Rh2(SO4)3 in R-3 | r²SCAN + spin-orbit coupling (remark: The holes are so heavy that they may hop rather than move in bands, which the calculation assumes) | ni at 900 K: 1.4e+16 cm^-3
K₂P₃ in Fmmm, no. 69 | HSE06 + spin-orbit coupling | ni at 600 K: 2.6e+14 cm^-3 | ni at 900 K: 4.2e+16 cm^-3
MoN₂ in P6₃/mmc, no. 194 | r²SCAN + spin-orbit coupling (remark: The undoped crystal's own electrons and holes change the coefficient by 10 μV/K or more up to 10¹⁸ per cm³ at 900 K, and the second set's often at heavier doping and lower temperature too. Those values hang on the gap, and on giving electrons and holes the same relaxation time. r2SCAN usually makes a gap too narrow. HSE06 gives these bands a gap of 1.50 eV) | ni at 600 K: 2.4e+15 cm^-3 | ni at 900 K: 2.2e+17 cm^-3
antifluorite K2PtCl6 in Fm-3m | r²SCAN + spin-orbit coupling | ni at 900 K: 4.9e+15 cm^-3
AgIO4 in I41/a | HSE06 + spin-orbit coupling | ni at 900 K: 1.1e+16 cm^-3
Hg₂Ge₂As₃P in C2, no. 5 | r²SCAN + spin-orbit coupling (remark: The undoped crystal's own electrons and holes change the coefficient by 10 μV/K or more up to 10¹⁹ per cm³ at 300 K, up to 10¹⁹ at 600 K and up to 10²⁰ at 900 K, and the second set's often at heavier doping and lower temperature too. Those values, of which some even have their sign reversed, hang on the gap, and on giving electrons and holes the same relaxation time. r2SCAN usually makes a gap too narrow. HSE06 gives these bands a gap of 0.04 eV) | ni at room temperature: 9.6e+17 cm^-3 | ni at 600 K: 3.9e+18 cm^-3 | ni at 900 K: 9.5e+18 cm^-3
Ag₂CdSiTeSe₃ in Cm, no. 8 | HSE06 + spin-orbit coupling | ni at 900 K: 2.5e+16 cm^-3
Sc₂Mo₃Si₄ in Pnma, no. 62 | r²SCAN + spin-orbit coupling (remark: The undoped crystal's own electrons and holes change the coefficient by 10 μV/K or more up to 10²¹ per cm³ at 300 K, up to 10²¹ at 600 K and up to 10²¹ at 900 K, and the second set's often at heavier doping and lower temperature too. Those values, of which some even have their sign reversed, hang on the overlap, and on giving electrons and holes the same relaxation time. HSE06 gives these bands no gap) | ni at room temperature: 2.7e+20 cm^-3 | ni at 600 K: 6.1e+20 cm^-3 | ni at 900 K: 1e+21 cm^-3